Formula & Space group & Theory & Result \\
\hline
Ba$_2$S$_6$ThTi & C2/m & r2SCAN+rVV10 shifted to the HSE06 gap & n(589 nm) nearly ⊥ ab 3.33; refractive index at 589 nm in a direction 6° from the a axis 3.44; refractive index for 589 nm light polarised parallel to the b-axis 3.53 \\
BaCoO$_6$Ru & P312 & r2SCAN+U & first-neighbor distance r(Co–O) 1.87 Å; first-neighbor distance r(Ru–O) 1.88 Å; first-neighbor distance r(Ba–O) 2.67 Å \\
Cs$_2$S$_{10}$Sb$_2$Sn$_3$ & P2$_1$/c & r2SCAN+rVV10 & C11 27.3 GPa; C12 10.6 GPa; C13 12.0 GPa; C22 25.3 GPa; C23 5.9 GPa; C33 53.9 GPa \\
MoW$_6$ & R$\bar{3}$ & DFT (r2SCAN) & atomic volume 15.9 Å³/atom \\
GeIrTe & P2$_1$/c & DFT (r2SCAN) & electron effective mass along a direction 3° from [10$\bar{1}$] 0.42 mₑ; b-axis electron effective mass 0.43 mₑ; electron effective mass along a direction 3° from [101] 0.75 mₑ \\
Al$_2$Ge$_2$Sr & Pnma & DFT (r2SCAN) & average atomic basin volume of strontium from Bader analysis 20.2 Å3; average atomic basin volume of aluminum from Bader analysis 9.7 Å3; average atomic basin volume of germanium from Bader analysis 37.4 Å3 \\
AgF$_5$Ir & C2/c & DFT (r2SCAN) & Ag-site V$_{zz}$ 4.24 ×10²¹ V/m²; (V$_{xx}$ − V$_{yy}$)/V$_{zz}$ at the Ag site 0.60 \\
Ag$_4$Ga$_2$In$_2$Mg$_3$ & P$\bar{3}$m1 & DFT (r2SCAN) & interband ε$_2$ at 3 eV 10; interband ε$_2$ at 5 eV 1.9 \\
Ir$_2$MoRh & Ama2 & DFT (r2SCAN) & unscreened Drude plasma frequency ħω_p 5.00 eV; smallest eigenvalue of the unscreened plasma frequency tensor 4.61 eV; solar absorptance at zero transmittance 35 %; visible transmittance T$_{vis}$ at a film thickness of 10 nm 8 %; bandwidth of hyperbolic dispersion 0.00 eV; mean interband ε″ (800–2500 nm) 52 \\
AuCa$_5$Sn$_4$ & P4/mmm & DFT (r2SCAN) & first-neighbor distance r(Ca–Au) 3.11 Å; first-neighbor distance r(Ca–Sn) 3.32 Å \\
PdRuScZn & Pmmm & DFT (r2SCAN) & resistivity–mean free path product along the worst axis 20.9 ×10⁻¹⁶ Ω m² \\
BaNiZn$_2$ & Cmcm & DFT (r2SCAN) & C11 98.8 GPa; C12 28.9 GPa; C13 45.7 GPa; C22 72.2 GPa; C23 28.8 GPa; C33 83.2 GPa \\